Simulation summary

[DFT-r2SCAN] ordered CdS0.8Se0.2 in I-4: average volume per atom = 26.1 Å^3/atom
[WC] Pt3Ti2ZrSi3 (11-20) in P3m1, slab thickness = 8.4 Å (remark: doubtful: it includes the strain energy of another functional's geometry): surface energy per unit area = 2.30 J/m2
[r²SCAN+D3(BJ)-ATM] Mg3Au2In in P4/mmm, (101) surface, 12.5 Å film: work function = 3.94 eV
[DFT-r2SCAN] Y5ScSiSe3S2 in Cm: mass density = 4.985 g cm⁻³, mean nearest-neighbour distance = 2.756 Å, cell parameter a = 6.898 Å, b = 11.93 Å, length of lattice vector c = 7.007 Å, angle between the a and c axes of the conventional cell = 109.0 deg